DFT results

[RPBE//r2SCAN+rVV10] amorphous SiO2 with 4.1 OH per nm², etch step (*O)SiF3 + CH2F2(g) → *OCH2F + SiF4(g) (CH2F2 breaking the last Si-O back bond; once the site has reacted with 2 HF), at the Si that starts bonded to F at 1.56, F at 1.57, F at 1.57 and O at 1.60 Å, whose 1.60 Å bond breaks, 1.45 nm² cell (remark: not checked against measurements; one patch of a glass that a learned potential made; one site of one small amorphous model; the surface is metastable, as it has a lower form): ΔE_ads prior to reaction (< 0 when bound) = 0.20 eV, energy of reaction for infinitely separated reactants and products = -0.04 eV, ΔE on going from isolated reactants to isolated products at the preferred site among those tested = -0.18 eV, energy of the adsorbed products relative to the separated reactants = 0.30 eV
[RPBE//r2SCAN+rVV10] clean Si(001)-(2×1) with one subsurface As atom just below the reaction site, reaction GeH4(g) → GeH3* + H* (dissociative adsorption) at the two atoms of one dimer (bare Si and bare Si), 2.36 nm² surface cell (remark: not checked against measurements): adsorption energy of the reactant before it reacts (negative values mean binding) = 0.14 eV, reaction energy ΔE, separated reactants → product = -1.60 eV
[HSE06-D3(BJ)//r2SCAN+rVV10 with a CCSD(T) cluster correction] 4H-SiC (0001) surface with all dangling bonds capped by H, reaction SiH3(g) + H* → SiH4(g) (abstraction by a radical) at a surface Si atom, 0.98 nm² surface cell (remark: not checked against measurements): adsorption energy of the reactant before it reacts (negative values mean binding) = -0.21 eV, E_rxn (separated products vs. separated reactants) = -0.01 eV, reaction energy ΔE, separated reactants → adsorbed products (before desorption) = -0.15 eV, desorption energy of the gaseous product = 0.14 eV
[r2SCAN+rVV10] unpassivated, adsorbate-free Si(001) surface, 2×1, reaction SiH4(g) → SiH3* + H* (dissociative adsorption) at facing atoms of two dimer rows (bare Si and bare Si), 2.36 nm² surface cell (remark: not checked against measurements): adsorption energy of the reactant before it reacts (negative values mean binding) = -0.43 eV
[rev-vdW-DF2//r2SCAN+rVV10] hexagonal wurtzite ZnO(0001) surface hydroxylated with 5.6 bridge-bonded OH per nm², reaction O-H* + Sn(tBu)(NMe2)3 → O-Sn(tBu)(NMe2)2* + HNMe2 (first ligand exchange), 1.08 nm² surface cell (remark: not checked against measurements; the polar slab has an unscreened field): adsorption energy of the reactant before it reacts (negative values mean binding) = -1.53 eV, E_rxn (separated products vs. separated reactants) = -1.63 eV, best-site reaction energy including product desorption, from separated reactants to separated products (best of the sites found) = -1.69 eV, reaction energy ΔE, separated reactants → adsorbed products (before desorption) = -2.05 eV, desorption energy of the gaseous product = 0.42 eV
[HSE06-D3(BJ)//r2SCAN+rVV10] β-Si3N4(0001) terminated with 6.0 NH2/nm² and 6.0 NH/nm², etch step (*N)2(*NH)Si(CF3) + H2O(g) → (*N)2Si(CF3)(OH) + *NH2 (H2O breaking the Si-N back bond (to *NH)), 1.50 nm² surface cell (remark: not checked against measurements): ΔE_ads before reaction (negative if bound) = -0.46 eV, ΔE_rxn (separated reactants → product) = 1.75 eV
[RPBE//r2SCAN+rVV10] bare AlN(10-10) surface, reaction HfCl4 → HfCl3* + Cl* (dissociative adsorption), 0.93 nm² surface cell (remark: not checked against measurements): adsorption energy of the reactant before it reacts (negative values mean binding) = -3.13 eV
[rev-vdW-DF2//r2SCAN+rVV10] H-covered In0.5Ga0.5P(001)-2×2, reaction Ga(CH3)3(g) + H* → Ga(CH3)2* + CH4(g) (exchange with a surface group; the molecule's C atom bonds to the surface group's H atom, and the rest of the molecule stays on the surface) at a surface P atom, one H on each dimer, 1.28 nm² cell (remark: not checked against measurements; one random arrangement of the alloy): adsorption energy of the reactant before it reacts (negative values mean binding) = -0.85 eV, E_rxn (separated products vs. separated reactants) = -1.02 eV, reaction energy ΔE, separated reactants → adsorbed products (before desorption) = -1.19 eV, desorption energy of the gaseous product = 0.17 eV
[RPBE//r2SCAN+rVV10] otherwise hydrogen-covered Si0.75Ge0.25(001)-(2×1) surface, epitaxially strained to the Si lattice parameter (−1.0%), reaction Ge2H6(g) → GeH3* + GeH3* (dissociative adsorption; GeH3 goes to the Ge atom and GeH3 to the Si atom) at the two atoms of one dimer (bare Si and bare Ge), 2.36 nm² surface cell (remark: not checked against measurements; one random arrangement of the alloy): adsorption energy of the reactant before it reacts (negative values mean binding) = 0.21 eV, E_rxn at the most stable site found (product vs. separated reactants) = -1.49 eV
[rev-vdW-DF2//r2SCAN+rVV10] otherwise clean GaN(10-10), strained by +3.0% in its plane, reaction NH3(g) + CH3* → NH2* + CH4(g) (exchange with a surface group; the molecule's H atom bonds to the surface group's C atom, and the rest of the molecule stays on the surface) at a surface Ga atom, a neighbouring N bears H, 1.40 nm² cell (remark: not checked against measurements): adsorption energy of the reactant before it reacts (negative values mean binding) = -1.43 eV, E_rxn (separated products vs. separated reactants) = 0.08 eV, reaction energy ΔE, separated reactants → adsorbed products (before desorption) = -0.15 eV, desorption energy of the gaseous product = 0.23 eV
[rev-vdW-DF2//r2SCAN+rVV10] clean Si(001)-2×1, reaction BH3(g) → BH2* + H* (dissociative adsorption; BH2 goes to the Si atom and H to the P atom) at the two atoms of one dimer (bare Si and bare P), 2.36 nm² cell (remark: not checked against measurements): adsorption energy of the reactant before it reacts (negative values mean binding) = -1.61 eV, reaction energy ΔE, separated reactants → product = -1.11 eV
[rev-vdW-DF2//r2SCAN+rVV10] hydroxylated monoclinic HfO2(-111) with 2.3×10¹⁴ cm⁻² terminal and 2.3×10¹⁴ cm⁻² bridging OH groups, reaction (O)2Hf(NMe2)2* + H2O → (O)2Hf(NMe2)(OH)* + HNMe2 (co-reactant's ligand exchange; following O-H* + Hf(NMe2)4 → O-Hf(NMe2)3* + HNMe2 and then O-H* + O-Hf(NMe2)3* → (O)2Hf(NMe2)2* + HNMe2; the grafted Hf is bonded to four O of the surface), 1.31 nm² surface cell (remark: not checked against measurements): adsorption energy of the reactant before it reacts (negative values mean binding) = -1.31 eV, E_rxn (separated products vs. separated reactants) = -0.46 eV, reaction energy ΔE, separated reactants → adsorbed products (before desorption) = -1.56 eV, desorption energy of the gaseous product = 1.10 eV
[rev-vdW-DF2//r2SCAN+rVV10] a-HfF4, ligand transfer F* + HCl → Cl* + HF, which hands Cl to a top Hf atom (originally bonded to 6 F), 1.39 nm² surface cell (remark: not checked against measurements; one site of one small amorphous model): ΔE_ads before reaction (negative if bound) = -0.42 eV, reaction energy at infinite separation of both reactants and products = 0.21 eV, reaction energy before product desorption, relative to the separated reactants = -0.22 eV, product desorption energy = 0.43 eV
[ωB97M-V//r2SCAN+rVV10] 6-fold site of α-AlF3(01-12), ligand transfer F* + Zn(CH3)2 → CH3* + ZnF(CH3), which hands CH3 to a top Al atom (originally bonded to 6 F), 1.92 nm² surface cell (remark: not checked against measurements): ΔE_ads before reaction (negative if bound) = -1.09 eV, reaction energy at infinite separation of both reactants and products = 0.96 eV, reaction energy before product desorption, relative to the separated reactants = 0.42 eV, product desorption energy = 0.54 eV
[HSE06-D3(BJ)//r2SCAN+rVV10] H/Ge(110) surface, H-covered everywhere but the reaction site, reaction Si3H8(g) → SiH(SiH3)2* + H* (dissociative adsorption) at two bonded surface atoms (bare Ge and bare Ge), 1.36 nm² surface cell (remark: not checked against measurements): adsorption energy of the reactant before it reacts (negative values mean binding) = -0.77 eV, reaction energy ΔE, separated reactants → product = -2.07 eV
[r2SCAN+rVV10] H-covered Si0.5Ge0.5(001)-2×1, strained to the lattice of Si (−2.0%), reaction PH3(g) + H* → PH2* + H2(g) (exchange with a surface group; the two bonds swap partners) at a surface Si atom, 2.36 nm² cell (remark: not checked against measurements; one random arrangement of the alloy): adsorption energy of the reactant before it reacts (negative values mean binding) = -0.22 eV, E_rxn (separated products vs. separated reactants) = -0.28 eV, reaction energy ΔE, separated reactants → adsorbed products (before desorption) = -0.31 eV, desorption energy of the gaseous product = 0.03 eV
[rev-vdW-DF2//r2SCAN+rVV10] H-passivated GaP(001) with a 2×2 reconstruction, reaction GaCH3(g) + H* → GaH(CH3)* (insertion in a surface bond) at a surface P atom, each dimer carrying one hydrogen atom, supercell area 1.18 nm² (remark: not checked against measurements): adsorption energy of the reactant before it reacts (negative values mean binding) = -0.74 eV, reaction energy ΔE, separated reactants → product = -1.44 eV
[ωB97M-V//r2SCAN+rVV10] clean GaAs(001)-β2(2×4), reaction H2O(g) → OH* + H* (dissociative adsorption) at the two atoms of one dimer (bare As and bare As), top dimer, 2.55 nm² surface cell (remark: not checked against measurements): adsorption energy of the reactant before it reacts (negative values mean binding) = -0.86 eV, reaction energy ΔE, separated reactants → product = 1.07 eV
[RPBE//r2SCAN+rVV10] bare anatase TiO2(101) surface, etch step *TiF + HF(g) → *TiF-F + H (on 1 O) (HF splitting its H-F bond; once the site has reacted with 1 HF), 1.16 nm² surface cell (remark: not checked against measurements): ΔE_ads before reaction (negative if bound) = -0.22 eV, ΔE_rxn (separated reactants → product) = 0.36 eV
[HSE06-D3(BJ)//r2SCAN+rVV10] clean TiO2-terminated (001) surface of tetragonal SrTiO3, etch step NF3(g) → F (on 1 Ti) + NF2 (on 1 Ti), where the NF2 is held only through its F, with no bond from its N to the surface (NF3 breaking its N-F bond), 1.21 nm² surface cell (remark: not checked against measurements): ΔE_ads before reaction (negative if bound) = -0.41 eV
[r2SCAN+rVV10] otherwise H-saturated Si(001)(2×1), reaction Ge2H6(g) → GeH3* + GeH3* (dissociative adsorption; GeH3 goes to the Si atom and GeH3 to the Sn atom) at the two atoms of one dimer (bare Si and bare Sn), 2.36 nm² surface cell (remark: not checked against measurements): adsorption energy of the reactant before it reacts (negative values mean binding) = -0.63 eV, reaction energy ΔE, separated reactants → product = -2.19 eV
[rev-vdW-DF2//r2SCAN+rVV10] otherwise H-covered Ge(001)-2×1, reaction PH3(g) → PH2* + H* (dissociative adsorption; PH2 goes to the Ge atom and H to the Sn atom) at the two atoms of one dimer (bare Ge and bare Sn), 2.56 nm² cell (remark: not checked against measurements): adsorption energy of the reactant before it reacts (negative values mean binding) = -0.85 eV, reaction energy ΔE, separated reactants → product = -0.97 eV
[RPBE//r2SCAN+rVV10] bare Mo(110), reaction NH3 → NH2* + H* (dissociative adsorption), 1.12 nm² cell (remark: not checked against measurements): adsorption energy of the reactant before it reacts (negative values mean binding) = -0.67 eV, reaction energy ΔE, separated reactants → product = -1.20 eV, E_rxn at the most stable site found (product vs. separated reactants) = -1.32 eV